DFT results

W4S2Te3Se3 (Pm)
functional: r2SCAN+rVV10
formation energy: -0.47 eV per atom

ZrMo$_2$Se$_8$ (P$\bar{3}$m1)
functional: LDA
formation energy: -0.20 eV per atom

Se$_2$Cl (C2/m)
functional: rev-vdW-DF2
formation energy: -0.20 eV per atom

VW2Pd12 (I4/m)
functional: mBEEF
remark: doubtful: it includes the strain energy of another functional's geometry
formation energy: -0.16 eV per atom

La$_4$AsS$_3$ (R$\bar{3}$m)
functional: PET-OMat-S (machine-learned potential)
formation energy: -2.03 eV per atom

Ba$_2$Ca$_2$SbBiS (I4mm)
functional: MACE-MPA-0+D3(BJ) (machine-learned potential)
formation energy: -1.40 eV per atom

YAuZn$_4$ (F$\bar{4}$3m)
functional: r2SCAN
formation energy: -0.27 eV per atom

Pd$_4$CdAg$_2$ (Immm)
functional: SevenNet-0 (machine-learned potential)
formation energy: -0.16 eV per atom